According to rev-vdW-DF2//r2SCAN+rVV10, MeOH adsorbed on hydroxylated wurtzite ZnO(0001), with 5.6 bridging OH per nm² (coverage 0.92 per nm², intact) (remark: not checked against measurements; the slab has an unscreened polarization field; a bond of the surface opens) has an E_ad (negative values indicate attraction to the surface) of -1.19 eV.

At the HSE06-D3//r2SCAN+rVV10 level, SiMe3Cl adsorbed on hydroxylated hexagonal La2O3(0001), with 10.0 OH per nm² (associative (non-dissociative) adsorption at 0.83 nm⁻²) (remark: not checked against measurements; one of several forms of this termination; the surface is metastable, as it has a lower form; at best metastable, as a reacted form is lower in r2SCAN+rVV10) shows an E_ad (negative values indicate attraction to the surface) of -0.78 eV.

At the r2SCAN+rVV10//rev-vdW-DF2 level, NH3 on Ru(10-11) (remark: the same calculation in rev-vdW-DF2 missed its lab check) shows an adsorption energy, with more negative values meaning stronger binding of -1.32 eV.

At the optB88-vdW//rev-vdW-DF2 level, CpH adsorbed on Al-terminated θ-CuAl2(001) (remark: the same calculation in rev-vdW-DF2 missed its lab check) shows an adsorption energy, with more negative values meaning stronger binding of -1.57 eV and a formation energy (reference species: CH4(g), H2(g)) of 4.40 eV.

According to rev-vdW-DF2//r2SCAN+rVV10, HfCp2Cl2 adsorbed on dried amorphous SiO2, with strained, exposed Si and 1.4 free OH per nm² (coverage 0.69 per nm², intact) (remark: the same calculation in r2SCAN+rVV10 missed its lab check; one small patch, and a learned potential made the glass; the surface is metastable, as it has a lower form) has an E_ad (negative values indicate attraction to the surface) of -0.97 eV.

According to r2SCAN+rVV10, HfCl4 adsorbed on Si(100)-(2×1), with one H on each dimer atom (coverage 0.85 per nm², intact) (remark: not checked against measurements) has an E_ad (negative values indicate attraction to the surface) of -0.46 eV.

At the rev-vdW-DF2 level, H2 on Mo(321) with 10.8 preadsorbed F atoms per nm² (1.11 nm² surface supercell) (remark: this method missed its lab check on clean surfaces) shows an adsorption energy, with more negative values meaning stronger binding of -0.08 eV.

At the rev-vdW-DF2 level, HCHO adsorbed on Sc/Si-terminated ScSi(010) (axes c < a < b) (remark: this method missed its lab check) shows an adsorption energy, with more negative values meaning stronger binding of -2.14 eV and a ΔE_form with CH4, H2O and H2 gases as the energy reference of 0.19 eV.

According to RPBE//rev-vdW-DF2, SiCl4* on Ni/Si-terminated NiSi(111) (remark: the same calculation in rev-vdW-DF2 missed its lab check) has an adsorption energy, with more negative values meaning stronger binding of 0.24 eV and a ΔE_form with HCl, SiH4 and H2 gases as the energy reference of -2.51 eV.

At the RPBE-D3//r2SCAN+rVV10 level, SiH4 on the Ge(100)-(2×1):H surface, one H on every dimer atom (associative (non-dissociative) adsorption at 0.78 nm⁻²) (remark: not checked against measurements) shows an E_ad (negative values indicate attraction to the surface) of -0.19 eV.

At the RPA+rSE@PBEsol//r2SCAN+rVV10 level, AlCl3 adsorbed on hydroxylated rutile SnO2(110), with 4.7 terminal OH and 4.7 bridging OH per nm² (coverage 0.78 per nm², intact) (remark: not checked against measurements; depends on the slab's thickness; counts from the monomer, though the vapour can be largely dimers; a bond of the surface opens) shows an E_ad (negative values indicate attraction to the surface) of -2.08 eV.

According to optB88-vdW//rev-vdW-DF2, AlH(CH3)2* on Al/Sc-terminated Al3Sc(111) (remark: the same calculation in rev-vdW-DF2 missed its lab check; some starts fell apart, so it may be short-lived) has an adsorption energy, with more negative values meaning stronger binding of -1.59 eV and a ΔE_f (vs. Al(s), CH4(g), H2(g)) of 0.02 eV.

According to RPBE-D3//r2SCAN+rVV10, AsH3 on beta-Si3N4 (0001) having 6.0 OH/nm² plus 6.0 NH/nm² (associative (non-dissociative) adsorption at 0.67 nm⁻²) (remark: not checked against measurements; the surface is metastable, as it has a lower form) has an E_ad (negative values indicate attraction to the surface) of -0.27 eV.

At the rev-vdW-DF2 level, cyclo-C(CHCH3)CHCHCHCH adsorbed on Ir(111) (remark: this method missed its lab check) shows an adsorption energy, with more negative values meaning stronger binding of -3.68 eV and a formation energy (reference species: CH4(g), H2(g)) of 4.59 eV.

At the RPBE level, AsH3 adsorbed on the bare (111) facet of Pt (associative (non-dissociative) adsorption at 0.94 nm⁻²) (remark: the same calculation in r2SCAN+rVV10 missed its lab check; at best metastable, as a reacted form is lower in r2SCAN+rVV10) shows an E_ad (negative values indicate attraction to the surface) of -0.78 eV.

According to r2SCAN+rVV10, CoCp2 adsorbed on fluorinated monoclinic HfO2(-111), with 18.3 F per nm² (associative (non-dissociative) adsorption at 0.76 nm⁻²) (remark: not checked against measurements; the surface is metastable, as it has a lower form; a bond of the surface opens) has an E_ad (negative values indicate attraction to the surface) of -0.96 eV.

According to RPBE, distorted cubic TaN(100), bare, with adsorbed HCHO (associative (non-dissociative) adsorption at 0.65 nm⁻²) (remark: the same calculation in r2SCAN+rVV10 missed its lab check; the thin slab distorts; the surface is metastable, as it has a lower form) has an E_ad (negative values indicate attraction to the surface) of -1.80 eV.

At the rev-vdW-DF2 level, MoH2Cp2 adsorbed on Mo/N-terminated β-Mo2N(001) (remark: this method missed its lab check) shows an adsorption energy, with more negative values meaning stronger binding of -3.89 eV and a ΔE_f (vs. Mo(s), CH4(g), H2(g)) of 7.90 eV.

According to RPBE-D3//r2SCAN+rVV10, ZnMe2 adsorbed on bare anatase TiO2(101) (associative (non-dissociative) adsorption at 0.86 nm⁻²) (remark: not checked against measurements) has an E_ad (negative values indicate attraction to the surface) of -0.59 eV.

At the RPBE level, atomic F adsorbed on the clean TaC(100) surface (adsorbate density 0.78 nm^-2) (remark: the same calculation in r2SCAN+rVV10 missed its lab check) shows an E_ad (negative values indicate attraction to the surface) of -5.08 eV and an adsorption energy E_ads, with ½ E(F2) as the adsorbate reference of -4.10 eV.

At the RPBE//rev-vdW-DF2 level, CH3CH(CH3)NCH2 adsorbed on Ni(111) (remark: the same calculation in rev-vdW-DF2 missed its lab check) shows an adsorption energy, with more negative values meaning stronger binding of -0.12 eV and a ΔE_form with CH4, NH3 and H2 gases as the energy reference of 4.63 eV.

At the r2SCAN+rVV10 level, SiMe3(NHSiMe3) adsorbed on bare MgO(100) (associative (non-dissociative) adsorption at 0.71 nm⁻²) (remark: not checked against measurements) shows an E_ad (negative values indicate attraction to the surface) of -0.73 eV.

At the r2SCAN+rVV10//rev-vdW-DF2 level, Rh(CH2CHCH2)(CO)2 on Rh(211) (remark: the same calculation in rev-vdW-DF2 missed its lab check; the slab's lower magnetic state isn't used) shows an adsorption energy, with more negative values meaning stronger binding of -4.90 eV and an E_f (vs. Rh(s), CH4(g), H2O(g), H2(g)) of 3.71 eV.

At the HSE06-D3//r2SCAN+rVV10 level, hydroxylated α-Al2O3(0001) (15.3 bridging OH per nm²) with adsorbed W(CO)6 (associative (non-dissociative) adsorption at 0.73 nm⁻²) (remark: not checked against measurements) shows an E_ad (negative values indicate attraction to the surface) of -0.57 eV.

At the RPBE-D3//r2SCAN+rVV10 level, W(CO)6 adsorbed on hydroxylated monoclinic ZrO2(-111), with 4.5 bridging OH per nm² (coverage 0.75 per nm², intact) (remark: not checked against measurements) shows an E_ad (negative values indicate attraction to the surface) of -0.53 eV.

At the optB88-vdW//rev-vdW-DF2 level, HCN adsorbed on Si-terminated CoSi2(111) (remark: the same calculation in rev-vdW-DF2 missed its lab check) shows an adsorption energy, with more negative values meaning stronger binding of -1.28 eV and a ΔE_form with CH4, NH3 and H2 gases as the energy reference of 1.82 eV.

According to vdW-DF2, thiophene adsorbed on bare Co(0001) (coverage 1.19 per nm², intact) (remark: the same calculation in r2SCAN+rVV10 missed its lab check; at best metastable, as a reacted form is lower in r2SCAN+rVV10) has an E_ad (negative values indicate attraction to the surface) of -0.26 eV.

At the HSE06-D3//r2SCAN+rVV10 level, Hf(OMe)4 adsorbed on Si0.5Ge0.5(100)-(2×1), with one H on each dimer atom (coverage 0.82 per nm², intact) (remark: not checked against measurements; one random arrangement of the alloy; counts from the monomer, though the vapour can be largely dimers; at best metastable, as a reacted form is lower in r2SCAN+rVV10) shows an E_ad (negative values indicate attraction to the surface) of -0.63 eV.

At the rev-vdW-DF2 level, Hf(NMe2)4/Pd(111) (associative (non-dissociative) adsorption at 0.95 nm⁻²) (remark: the same calculation in r2SCAN+rVV10 missed its lab check) shows an E_ad (negative values indicate attraction to the surface) of -3.02 eV.

According to r2SCAN+rVV10, a freestanding MoS2 monolayer with adsorbed NH (associative (non-dissociative) adsorption at 0.72 nm⁻²) (remark: not checked against measurements) has an E_ad (negative values indicate attraction to the surface) of -1.78 eV.

According to vdW-DF2, Mo(NMe2)4 adsorbed on TiN(111), with a full layer of O in the places of the next N, and H on one O in three (associative (non-dissociative) adsorption at 1.08 nm⁻²) (remark: not checked against measurements; an idealized termination; at best metastable, as a reacted form is lower in r2SCAN+rVV10) has an E_ad (negative values indicate attraction to the surface) of -1.01 eV.

At the r2SCAN+rVV10 in VASP level, SiMe3(NMe2) adsorbed on bare Cu2O(111) (coverage 0.81 per nm², intact) (remark: not checked against measurements; the surface is metastable, as it has a lower form) shows an E_ad (negative values indicate attraction to the surface) of -1.82 eV.